Simulation summary

r2SCAN with a full core hole run on amorphous InGaZnO4 of low density (5.24 g/cm³), O atom (neighbours Ga at 1.87 Å (which has 4 O), In at 2.03 Å (5 O), In at 2.19 Å (5 O); 2.39 Å from the defect) at an O vacancy (charge +2; the missing O was bonded to 1 In and 2 Zn; nearest metals Zn at 2.2 Å, In at 2.4 Å, Zn at 3.0 Å, Ga at 3.1 Å and Ga at 3.2 Å), 1 eV broadening, energy scale calibrated to ZnO's measured peak (remark: not checked against measurements; a learned potential made the glass) finished: cross section at the 1st of 2 maxima in the O K-edge NEXAFS spectrum = 0.75 Mb, peak absorption cross section at the oxygen K edge (2nd peak out of 2) = 0.81 Mb
r2SCAN with half a core hole run on amorphous indium gallium zinc oxide with an atomic ratio of In:Ga:Zn = 2:1:3, O atom (of a hydroxyl; neighbours Zn at 1.99 Å (which has 4 O), Zn at 2.13 Å (4 O), Zn at 2.16 Å (5 O); H at 0.987 Å; 0.99 Å from the defect) at interstitial H (charge +1; as a hydroxyl; nearest metals Zn at 2.3 Å, Zn at 2.5 Å, Zn at 2.5 Å, Zn at 2.6 Å and Ga at 2.8 Å), broadening of 1 eV, energy axis shifted so the ZnO peak matches experiment (remark: not checked against measurements; a learned potential made the glass) finished: cross section at the 1st of 2 maxima in the O K-edge NEXAFS spectrum = 1.09 Mb, peak absorption cross section at the oxygen K edge (2nd peak out of 2) = 1.34 Mb
r2SCAN with a full core hole run on amorphous In-Zn-O with In:Zn = 1:1, O atom (neighbours In at 2.14 Å (which has 5 O), In at 2.15 Å (4 O), In at 2.16 Å (4 O); 1.53 Å from the defect) at an O vacancy (charge +2; the missing O was bonded to 4 In; nearest metals In at 1.7 Å, In at 2.5 Å, In at 2.7 Å, In at 2.7 Å and Zn at 3.5 Å), broadening of 1 eV, energy axis shifted so the ZnO peak matches experiment (remark: not checked against measurements; a learned potential made the glass; the structure isn't a minimum in HSE06) finished: cross section at the 1st of 2 maxima in the O K-edge NEXAFS spectrum = 1.38 Mb, peak absorption cross section at the oxygen K edge (2nd peak out of 2) = 0.65 Mb
r2SCAN with half a core hole run on amorphous In-Zn-O with In:Zn = 1:2, O atom (neighbours Zn at 1.95 Å (which has 4 O), Zn at 2.03 Å (4 O), Zn at 2.06 Å (4 O), In at 2.18 Å (6 O)), quenched structure 6, no defects, broadening of 1 eV, energy axis shifted so the ZnO peak matches experiment (remark: not checked against measurements; a learned potential made the glass) finished: cross section at the 1st of 2 maxima in the O K-edge NEXAFS spectrum = 1.18 Mb, peak absorption cross section at the oxygen K edge (2nd peak out of 2) = 1.13 Mb